{"compound": "IM2 in aqueous acid hydrolysis (H₃O⁺) of the Si–N bond of the silicon nitride model cluster SiF₃–NHSi(OH)₃", "system": "3 further explicit waters, etchant at 1 mol/L, associative path; at this point: adduct", "method": "ωB97M-V/SMD//B3LYP-D4", "Si-N Wiberg bond order (bond to the leaving group)": 0.76, "charge of the central Si in Knizia's intrinsic atomic orbital scheme [e]": 1.97, "IAO charge on the leaving N [e]": -1.22, "WBI(Si–O, new bond)": 0.65}
{"compound": "the fourth intermediate in the aqueous cleavage of the Si-N bond of Si(NH2)F2-N(SiH3)2 (a cluster model of silicon nitride) by H3PO4 with H3O⁺", "system": "3 further explicit waters, etchant at 1 mol/L, its parts already together, associative path; at this point: adduct", "method": "ωB97M-V/SMD//B3LYP-D4", "Si-N Wiberg bond order (bond to the leaving group)": 0.46, "charge of the central Si in Knizia's intrinsic atomic orbital scheme [e]": 1.87, "IAO charge on the leaving N [e]": -1.08}
{"compound": "second intermediate in the aqueous cleavage of the Si-N bond of SiF2-NH in the ring SiF2NH(SiH2NH) (a cluster model of silicon nitride) by H3PO4", "system": "3 further explicit waters, etchant at 1 mol/L, associative path; at this point: adduct", "method": "ωB97M-V/SMD//B3LYP-D4", "Si-N Wiberg bond order (bond to the leaving group)": 0.37, "charge of the central Si in Knizia's intrinsic atomic orbital scheme [e]": 1.91, "IAO charge on the leaving N [e]": -0.96, "WBI(Si–O, new bond)": 0.71}
{"compound": "the second transition state in the aqueous cleavage of the Si-N bond of SiF3-NHSi(NH2)3 (a cluster model of silicon nitride) by F⁻", "system": "3 further explicit waters, etchant at 1 mol/L, associative path; at this point: Si-O forms", "method": "ωB97M-V/SMD//B3LYP-D4", "Si-N Wiberg bond order (bond to the leaving group)": 0.69, "charge of the central Si in Knizia's intrinsic atomic orbital scheme [e]": 1.97, "IAO charge on the leaving N [e]": -1.18, "Wiberg bond index (WBI) for the incipient Si–O bond": 0.12}
{"compound": "second saddle point for aqueous scission of the Si-N bond in Si(NH₂)F₂-N(SiH₃)₂ by HF in the presence of HCl (silicon nitride cluster model)", "system": "3 further explicit waters, etchant at 1 mol/L, its parts already together, associative path; at this point: Si-O forms and H transfer", "method": "ωB97M-V/SMD//B3LYP-D4", "Si-N Wiberg bond order (bond to the leaving group)": 0.66, "charge of the central Si in Knizia's intrinsic atomic orbital scheme [e]": 1.90, "IAO charge on the leaving N [e]": -1.33, "Wiberg bond index (WBI) for the incipient Si–O bond": 0.28}
{"compound": "first intermediate in solution-phase (aqueous) Si-N bond cleavage of SiF₃-NHSiF₃, a Si₃N₄ cluster model, by HF together with H₃O⁺", "system": "3 further explicit waters, etchant at 1 mol/L, its parts already together, associative path; at this point: adduct", "method": "ωB97M-V/SMD//B3LYP-D4", "Si-N Wiberg bond order (bond to the leaving group)": 0.72, "charge of the central Si in Knizia's intrinsic atomic orbital scheme [e]": 2.02, "IAO charge on the leaving N [e]": -1.22}
{"compound": "1st TS of Si-N scission in SiCN wet etching (etchant HF, water solvent, cluster model SiF₃-N(CH₃)SiH₃)", "system": "3 further explicit waters, etchant at 1 mol/L, associative path; at this point: Si-F forms and H transfer", "method": "ωB97M-V/SMD//B3LYP-D4", "Si-N Wiberg bond order (bond to the leaving group)": 0.82, "charge of the central Si in Knizia's intrinsic atomic orbital scheme [e]": 2.03, "IAO charge on the leaving N [e]": -1.04, "Wiberg bond index (WBI) for the incipient Si–F bond": 0.13}
{"compound": "fifth transition state in the aqueous cleavage of the Si-N bond of Si(NHSiH3)(NH2)2-NHSiH3 (a cluster model of silicon nitride) by H2F3⁻", "system": "3 further explicit waters, etchant at 1 mol/L, associative path; at this point: H transfer", "method": "ωB97M-V/SMD//B3LYP-D4", "Si-N Wiberg bond order (bond to the leaving group)": 0.46, "charge of the central Si in Knizia's intrinsic atomic orbital scheme [e]": 1.79, "IAO charge on the leaving N [e]": -0.95}